| crystal | space group | system | method | lowest optical-branch frequency at the BZ center (negative for an imaginary mode) [1/cm] |
|---|---|---|---|---|
| orthorhombic HfTiMn3Ge4 | Fmm2, #42 | - | MACE-MPA-0 (machine-learned potential) | 77.78 |
| hexagonal MnNi6Cd | P-6m2, #187 | - | PET-OMat-S (machine-learned potential) | 94.77 |
| tetragonal LuCdSn2 | P4/nmm, #129 | - | PET-OMAD-S (machine-learned potential) | 29.71 |
| tetragonal Y5CoHg4 | P4/mmm, #123 | - | PET-OMat-S (machine-learned potential) | 27.01 |
| orthorhombic MgSc2SnN4 | Pmm2, #25 | - | PET-MAD-S 1.6 (machine-learned potential) | 92.95 |
| CrNi5 | Cmmm | - | PET-OMat-S (machine-learned potential) | 177.3 |
| hexagonal Ba2In | P-62m, #189 | - | HSE12 | 26.86 |
| triclinic C13H12N2O2 | P-1, #2 | under 3 GPa | HSE06+D3(BJ) | 66.25 |